Computed values

pilsenite (Bi4Te3) by r2SCAN+rVV10 => magnetic moment 0.00 μB per atom
Hf15RuGe16 in Cm by DFT (PBEsol) => magnetic moment 0.00 μB per atom